Simulation summary

tetragonal LaNi$_{2}$Cu$_{9}$ in I4$_{1}$/amd by DFT-r2SCAN → resistivity–mean free path product along the worst axis 16.8 ×10⁻¹⁶ Ω m²
tetragonal Sc$_{5}$Ni$_{2}$Pd in I4/mcm by DFT-r2SCAN → resistivity–mean free path product along the worst axis 31.0 ×10⁻¹⁶ Ω m²
trigonal La$_{2}$Pd$_{12}$As$_{7}$ in P$\bar{3}$ by DFT-r2SCAN → resistivity–mean free path product along the worst axis 36.0 ×10⁻¹⁶ Ω m²
La2Pt4Sn3Bi in P-4m2 by DFT-r2SCAN → resistivity–mean free path product along the worst axis 24.1 ×10⁻¹⁶ Ω m²
PtVTe4 in P2/m by r²SCAN+rVV10 → resistivity–mean free path product along the worst axis 64.5 ×10⁻¹⁶ Ω m²
tetragonal V$_{2}$CrCo in P4/mmm by DFT-r2SCAN → resistivity–mean free path product along the worst axis 10.6 ×10⁻¹⁶ Ω m², transport spin polarization 24 %
La2Pt3AuAl4 in P-4m2 by DFT-r2SCAN → resistivity–mean free path product along the worst axis 26.8 ×10⁻¹⁶ Ω m²
YMgTl in P-62m by DFT-r2SCAN → resistivity–mean free path product along the worst axis 189 ×10⁻¹⁶ Ω m²
monoclinic Sc$_{3}$Zn$_{4}$Ga$_{2}$ in C2/m by DFT-r2SCAN → resistivity–mean free path product along the worst axis 19.5 ×10⁻¹⁶ Ω m², transport spin polarization -4 %
tetragonal Ti$_{4}$Rh$_{5}$Zn in P4/mmm by DFT-r2SCAN → resistivity–mean free path product along the worst axis 73.0 ×10⁻¹⁶ Ω m²
hexagonal ScCo$_{3}$GeC in P6/mmm by DFT-r2SCAN → resistivity–mean free path product along the worst axis 38.5 ×10⁻¹⁶ Ω m²
orthorhombic SrZn$_{2}$ in Imma by DFT-r2SCAN → resistivity–mean free path product along the worst axis 20.6 ×10⁻¹⁶ Ω m²
orthorhombic Sc$_{2}$CoNi in Amm2 by DFT-r2SCAN → resistivity–mean free path product along the worst axis 40.1 ×10⁻¹⁶ Ω m²
monoclinic Y$_{3}$GeTe$_{2}$ in C2/c by r²SCAN+rVV10 → resistivity–mean free path product along the worst axis 30.2 ×10⁻¹⁶ Ω m²
rhombohedral Pt$_{3}$InB in R$\bar{3}$m by DFT-r2SCAN → resistivity–mean free path product along the worst axis 23.2 ×10⁻¹⁶ Ω m²
C14 Laves phase ThMn$_{2}$ by DFT-r2SCAN → resistivity–mean free path product along the worst axis 19.8 ×10⁻¹⁶ Ω m², transport spin polarization -5 %
NbCoRu2 in P4/mmm by DFT-r2SCAN → resistivity–mean free path product along the worst axis 8.65 ×10⁻¹⁶ Ω m²
rhombohedral Cs$_{4}$Au$_{7}$Sn$_{2}$ in R$\bar{3}$m by DFT-r2SCAN → resistivity–mean free path product along the worst axis 68.8 ×10⁻¹⁶ Ω m²
orthorhombic ordered ScAs$_{0.75}$P$_{0.25}$ in Cmmm by DFT-r2SCAN → resistivity–mean free path product along the worst axis 61.0 ×10⁻¹⁶ Ω m²
orthorhombic Sr$_{2}$Pt$_{3}$Zn$_{5}$ in Ibam by DFT-r2SCAN → resistivity–mean free path product along the worst axis 23.7 ×10⁻¹⁶ Ω m²
tetragonal TiNi$_{4}$Zn$_{5}$ in P4/mmm by DFT-r2SCAN → resistivity–mean free path product along the worst axis 14.3 ×10⁻¹⁶ Ω m²
Y2CuAu3Ga4 in P-4m2 by DFT-r2SCAN → resistivity–mean free path product along the worst axis 15.7 ×10⁻¹⁶ Ω m²
trigonal BaLaNi$_{2}$P$_{2}$ in P$\bar{3}$m1 by DFT-r2SCAN → resistivity–mean free path product along the worst axis 148 ×10⁻¹⁶ Ω m²
hexagonal ScSe in P$\bar{6}$m2 by DFT-r2SCAN → resistivity–mean free path product along the worst axis 39.8 ×10⁻¹⁶ Ω m², transport spin polarization 0.0 %
Tb6Ni2Sn in Immm by DFT-r2SCAN → resistivity–mean free path product along the worst axis 39.2 ×10⁻¹⁶ Ω m²
orthorhombic Ti$_{2}$NbMn$_{2}$ in Cmcm by DFT-r2SCAN → resistivity–mean free path product along the worst axis 30.0 ×10⁻¹⁶ Ω m², transport spin polarization -6 %
trigonal Sr$_{3}$Ga$_{2}$SbO$_{9}$ in P$\bar{3}$m1 by DFT-r2SCAN → resistivity–mean free path product along the worst axis 798 ×10⁻¹⁶ Ω m²
Ti6Ga2C in P-62m by DFT-r2SCAN → resistivity–mean free path product along the worst axis 59.8 ×10⁻¹⁶ Ω m²
Pd5AgGa in P4/mmm by DFT-r2SCAN → resistivity–mean free path product along the worst axis 15.6 ×10⁻¹⁶ Ω m²
Sc6NiCu5 in Cmmm by DFT-r2SCAN → resistivity–mean free path product along the worst axis 12.8 ×10⁻¹⁶ Ω m²
tetragonal Zr$_{3}$Ga in I4/mmm by DFT-r2SCAN → resistivity–mean free path product along the worst axis 25.1 ×10⁻¹⁶ Ω m²
SrSc4Ni5 in P4/mmm by DFT-r2SCAN → resistivity–mean free path product along the worst axis 33.4 ×10⁻¹⁶ Ω m²